Compound & Space group & System & Method & Remark & Result \\
\hline
VMoSe4 & - & sheet, on the lattice of WMoSe4 & PBE & - & DOS near E$_{F}$ (about ±0.2 eV) 0.490 states/eV per atom; spin polarisation of the electronic states near the Fermi level -21.83 %; maximum site-projected spin moment 0.616 μ_B \\
tetragonal CoNiCuAl & No. 99 & on the lattice of IrNiCuAl & PBEsol & - & DOS near E$_{F}$ (about ±0.2 eV) 0.963 states/eV per atom; spin polarisation of the electronic states near the Fermi level -56.97 %; maximum site-projected spin moment 1.588 μ_B \\
ZrRh & Pm-3m & - & PBE & doubtful & DOS near E$_{F}$ (about ±0.2 eV) 1.071 states/eV per atom; average Fermi velocity 4.706 10⁵ m/s \\
trigonal HfTe$_{2}$ & No. 164 & - & optB88-vdW & - & DOS near E$_{F}$ (about ±0.2 eV) 0.184 states/eV per atom; average Fermi velocity 3.733 10⁵ m/s \\